Computed values

With r2SCAN, we obtain for the Cu-In-Pb compound CuInPb2 (No. 129) a theoretical band gap E_g of 0.0 eV.

Calculations on the BaPd7ClF15 (11-23) surface (No. 146) with r2SCAN (remark: may be polar) yield a γ_surf of 0.6 J/m².

With r2SCAN, we obtain for a dilute O impurity in lutetium tungsten nitride Lu5W2N5 (No. 139) a solution energy of O on the N site of -6.97 eV, an enthalpy of solution of O substituting for N at the solubility limit of -0.19 eV and a ΔV per O-for-N substitution of -1.5 Å3.

Calculations on NbSiO (No. 63) with r2SCAN yield a cell volume per atom of 13 A^3/atom.

Calculations on the (001) surface plane of titanium tantalum oxide TiTa2O3 (No. 123) with r2SCAN yield a γ_surf of 2.0 J/m².

With HSE06+D3, we obtain for tin monoxide (No. 63) a theoretical minimum direct band gap of 1.69 eV, a theoretical electronic band gap E_g with SOC included of 1.39 eV, a theoretical density of 5.62 g/cm3 and an E_compound − E_competing phases of 152 meV atom⁻¹. In the lab, SnO (P4/nmm) shows a smallest direct gap of 2.27 eV and a band gap of 0.7 eV. In the lab, SnO (tetragonal, P4/nmm) shows a density of 6.446 g/cm³ (273 K).

With r2SCAN, we obtain for the (010) surface of Cs2Cd3S4 (Ibam) a γ_surf of 0.3 J/m².

With r2SCAN+rVV10, we obtain for CsRb(SH)(SeH) (No. 75) a magnetic moment per atom of 0.0 Bohr magnetons per atom.

Calculations on InTaW8Se6S12 (No. 194) with r2SCAN+rVV10 yield a magnetic moment per atom of 0.0 Bohr magnetons per atom.

With r2SCAN, we obtain for Co4GeSi7 (Fd-3m) a theoretical density of 5.48 g/cm3, an E_compound − E_competing phases of 43 meV atom⁻¹, an atomization energy per atom of 4.96 eV atom⁻¹ and a DOS(E_F) of 0.32 per eV per atom.

With r2SCAN+rVV10, we obtain for the cesium sodium aluminum arsenide Cs2NaAlAs2 (No. 72) a theoretical density of 4.25 g/cm3, an E_compound − E_competing phases of -66 meV atom⁻¹ and an atomization energy per atom of 2.85 eV atom⁻¹.

Calculations on CdBe4Te5 (P-4m2) with DD-RSH-CAM with spin-orbit coupling yield a theoretical E_g^dir − E_g (DD-RSH-CAM) of 0.00 eV.